Y3InC (Pm-3m, No. 221) by PBEsol → volume 23.0 Å³/atom
In4Se3S (P3m1) by LDA → formation energy -0.50 eV/atom
RhCo (P-6m2, No. 187) by vdW-DF → density of states within about 0.2 eV of the Fermi level 1.119 states/eV per atom, mean Fermi velocity 3.594 10⁵ m/s, spin polarisation near the Fermi level -32.95 %, largest spin moment on one atom 1.928 μB
SnSiO4 (C2/c) by PBEsol (remark: doubtful) → hole mass (harmonic mean over directions) 1.838 m_e
GaAlSb2 (Cm, No. 8), +1.5% axial strain in the [010] direction by PBE → theoretical band gap 0.33 eV
LaYGa2O6 (P4/mmm, No. 123), under an applied pressure of 6 GPa by rSCAN → mean electron effective mass 0.56 m_e
ZrSSe, freestanding sheet, +0.5% equibiaxial in-plane strain by HSE06 (remark: doubtful) → ionization energy 6.35 eV
Ni4SiGe3 (Pmn21, No. 31), -3% axial strain in the [001] direction by LDA (remark: doubtful) → energy relative to the unstrained cell 5.056 meV/atom